According to MS1, In6AlP3As4 (R3m) has a DOS within ~0.4 eV of EF of 0.417 states/eV per atom.
At the PET-MAD-S 1.6 (machine-learned potential) level, Pd2AlSn (P21/c) shows a volume per atom of 17.4 Å³ per atom.